compound & system & method & remark & result \\
\hline
hydroxylated monoclinic HfO$_{2}$($\bar{1}$11) surface (2.3 terminal OH/nm², 2.3 bridging OH/nm²) & N atom (in C16H40N4Ta; bonded to H, 2 C and Ta; donating an H bond to O) of reacted Ta(NtBu)(NEt2)3 (turned into C16H40N4Ta (with H from the slab, on O)), 0.57 nm⁻² coverage & r2SCAN ΔSCF on r2SCAN+rVV10 geometries & its lab check passed, but had no case like this; other products may be lower & BE(N 1s) relative to E$_{vac}$ of the surface prior to adsorption (single-line experimental calibration) 404.40 eV \\
beta-Si$_{3}$N$_{4}$ (0001) (clean surface) & surface N atom (bonded to 2 Si, and to C of the adsorbate; 0.3 Å below the adsorbate-free surface's top heavy atom) beside intact adsorbed RuCp2, 0.67 nm⁻² coverage & HSE06 ΔSCF on r2SCAN+rVV10 geometries & its lab check passed, but had no case like this; the surface is metastable, as it has a lower form; partly dissociated, with a bond stretched by over 18% & BE(N 1s) relative to E$_{vac}$ of the surface prior to adsorption (single-line experimental calibration) 402.95 eV; N 1s binding energy shift relative to the substrate peak 0.29 eV \\